DFT results

CCSD(T)//ωB97X-D3(BJ) run on protolytic elimination of CH4 from Nb(CH3)3Cl2 + HCl to form Nb(CH3)2Cl3 in the gas phase (remark: the same calculation in ωB97M-V missed its lab check on activation energies; its basis overbinds saddles with such heavy atoms, so the barrier is probably too low) finished: 298 K activation enthalpy for the singlet channel measured from the separated-reactant asymptote = 36.0 kJ mol⁻¹